Calculated properties

At the VASP (PBE, half hole) level, the F–Si(NH)–Si–Br dimer structure shows a Si 2p shift of the right atom of 0.56 eV.
According to Quantum ESPRESSO (PBE, equivalent core), F–Si–Si(O)–H surface dimer (ε = −0.5%) has a Si 2p shift of the right atom of 0.58 eV.
According to Quantum ESPRESSO (PBE, equivalent core), the H–Si–CH2–Si–CH3 surface dimer under +0.5% strain has a Si 2p shift of the right atom of 0.70 eV.
According to VASP (PBE, half hole), a surface with H–Si(O)–S–Si–Cl dimers subjected to +2% strain has a Si 2p shift of the right atom of 1.32 eV.